First-principles data

Within PBEsol, Li6O2ClBr [P4/mmm] is found to have a formation enthalpy of -1.83 eV per atom. Within PBE, NiWZr [#74] (spins ferromagnetic) is found to have a formation enthalpy of -0.13 eV per atom. Within MACE-MPA-0 (machine-learned potential), Fe2Ga [Cmmm] is found to have a formation enthalpy of 0.00 eV per atom. NiCo$_6$Ru [#6] was studied in PBEsol, where its formation enthalpy equals 0.09 eV per atom. NiPdRu$_6$Si$_4$ [#6] was studied in LDA (remark: doubtful: it includes the strain energy of another functional's geometry), where its formation enthalpy equals -0.39 eV per atom. CaY$_2$Se$_4$ [#227] was studied in PBEsol, where its formation enthalpy equals -1.87 eV per atom. Within PBE+U, ordered Na$_{1.5}$Li$_{0.5}$CrO$_3$ [#12] is found to have a formation enthalpy of -2.07 eV per atom. ordered Cd$_{0.2}$Hg$_{0.8}$S [#160] was studied in SevenNet-0 (machine-learned potential), where its formation enthalpy equals -0.23 eV per atom. A sheet of SnGeSSe was studied in PBEsol, where its formation enthalpy equals -0.25 eV per atom. Within MACE-MPA-0 (machine-learned potential), Sb$_2$InP$_3$ [#187] is found to have a formation enthalpy of 0.23 eV per atom. Within revPBE, AlVNa$_2$O$_4$ [#12] (spins ferromagnetic) (remark: doubtful: it includes the strain energy of another functional's geometry) is found to have a formation enthalpy of -2.12 eV per atom. Within PBE, Cr$_2$ZrN$_3$ [#139] (remark: not the ground state) is found to have a formation enthalpy of -0.93 eV per atom.